Compound, Space group, System, Theory, Conduction band minimum below the vacuum level [eV]
CsLiPbSe₂, -, "slab cut parallel to the (001) plane, ≈10-Å-thick layer with the outermost Cs substituted by Rb, indices in the ordered crystal's lattice basis", DFT (PBEsol), 2.51
RbSiH3, P21/m, "(001) surface, 13.2 Å film", DFT (r2SCAN), 2.00
Al2GeTe, I-42d, "(110) surface, 19.0 Å film", DFT (PBEsol), 4.34
ZrSnO4, C2/c, "(001) surface, 3.8 Å film", DFT (LDA), 4.53
monoclinic In₂Sb₂Se₃Te₃, "C2/m, monoclinic", "isolated sheet, 2 layers thick", r²SCAN+D3(BJ), 4.73
RbLiSnCl6, P312, "(11-20) surface, 6.5 Å film", hybrid DFT (HSE06), 3.98
tetragonal Na₂AgPO₄, "I4̄2m, tetragonal", "(100)-oriented surface, 7.2 Å thick film", DFT (PBEsol), 3.55
monoclinic RhNbO₄, "P2/c, monoclinic", "(010)-oriented surface, 17.1 Å thick film", BEEF-vdW, 6.09
rhombohedral InAl₃P₂Sb₂, "R3m, rhombohedral", "(112̄0)-oriented surface, 4.2 Å thick film", DFT (PBEsol), 3.78
KMg2Cd2As3, R-3m, "(11-20) surface, 6.6 Å film", DFT (r2SCAN), 3.58
SiP2, -, "Ge substituting for P (site 2 of 4) in a sheet, 1 in 32", HISS, 4.96
tetragonal Cs₂SnCl₂At₂, "I4/mmm, tetragonal", "(100)-oriented surface, 8.3 Å thick film", TM, 2.75
monoclinic CaAuBiSe₃, "P2₁/m, monoclinic", "(010)-oriented surface, 6.0 Å thick film", HSEsol, 3.03
rhombohedral In₂Te₃, "R3̄c, rhombohedral", "(101̄1)-oriented surface, 6.1 Å thick film", rMS-RPBEl, 4.42
monoclinic InAl₄As₃Sb₂, "Cm, monoclinic", "(010)-oriented surface, 6.3 Å thick film", HSE12, 4.69
orthorhombic Cd₂HgSeTe₂, "Cmc2₁, orthorhombic", "(010)-oriented surface, 11.7 Å thick film", DFT (PBEsol), 4.36